Crystal & Symmetry & Case & Functional & Remark & Result & observed \\
\hline
cubic PbIn₂ & Fm3̄m & - & revPBE+D3(BJ) & doubtful & N(E) within ~0.2 eV of EF 0.253 states/eV per atom & - \\
trigonal ordered Si₀.₅Ge₂.₅C & P3m1 & - & optB86b-vdW & - & N(E) within ~0.2 eV of EF 0.210 states/eV per atom & - \\
fcc Er & - & +1.6% uniaxial strain along [001], other dimensions held & DFT (PBEsol) & - & N(E) within ~0.2 eV of EF 8.871 states/eV per atom; spin polarisation in the vicinity of the Fermi level -86.95 %; maximum local spin moment 2.336 Bohr magnetons; strain-induced change in total energy 0.834 meV atom⁻¹; applied uniaxial stress (σ > 0 for tension) 0.479 GPa & unstrained Er (phase not stated): ordered moment = 9 μB (for Er, 4.2 K, neutron diffraction) \\
Li2In & Cmcm & - & DFT-LDA & - & N(E) within ~0.2 eV of EF 0.261 states/eV per atom & - \\
hexagonal PtCo₂Fe & P6̄m2 & - & LAK & - & N(E) within ~0.2 eV of EF 0.426 states/eV per atom; Fermi velocity averaged over the Fermi surface 5.737 10⁵ m/s; spin polarisation in the vicinity of the Fermi level -34.56 %; maximum local spin moment 2.964 Bohr magnetons & - \\
BaNi2PAs & P4mm & -1.6% uniaxial strain along [110] & DFT (PBE) & - & N(E) within ~0.2 eV of EF 0.787 states/eV per atom; spin polarisation in the vicinity of the Fermi level -44.86 %; maximum local spin moment 0.230 Bohr magnetons; strain-induced change in total energy 0.995 meV atom⁻¹; applied uniaxial stress (σ > 0 for tension) -1.007 GPa & - \\
L11 PdPt & R3̄m & -2% biaxial strain in the (0001) plane & DFT (PBE) & - & N(E) within ~0.2 eV of EF 1.853 states/eV per atom; Fermi velocity averaged over the Fermi surface 3.425 10⁵ m/s; strain-induced change in total energy 13.77 meV atom⁻¹; average in-plane stress (tensile positive) -7.855 GPa & - \\
C11b MoGe₂ & - & - & r2SCAN meta-GGA & - & N(E) within ~0.2 eV of EF 0.157 states/eV per atom; Fermi velocity averaged over the Fermi surface 4.172 10⁵ m/s & - \\
monoclinic Mo₂NbV & P2/m & on the lattice of TaNbMo2 & TPSS & - & N(E) within ~0.2 eV of EF 0.816 states/eV per atom; Fermi velocity averaged over the Fermi surface 4.788 10⁵ m/s & - \\
monoclinic Mo₂WZrN₄ & P2/m & +1.5% uniaxial strain along [010] & r2SCAN meta-GGA & - & N(E) within ~0.2 eV of EF 0.450 states/eV per atom; strain-induced change in total energy 2.867 meV atom⁻¹; applied uniaxial stress (σ > 0 for tension) 5.679 GPa & - \\
hexagonal FeAs & P6₃/mmc & on the lattice of FeSb & WC & - & N(E) within ~0.2 eV of EF 1.226 states/eV per atom; Fermi velocity averaged over the Fermi surface 2.563 10⁵ m/s; spin polarisation in the vicinity of the Fermi level -47.29 %; maximum local spin moment 2.086 Bohr magnetons & unstrained FeAs (MnP type, Pnma): ordered moment = 0.5 μB (for Fe, double helix magnetic order) \\
hexagonal MoTiN₂ & P6₃/mmc & - & AM05 & - & N(E) within ~0.2 eV of EF 0.594 states/eV per atom & - \\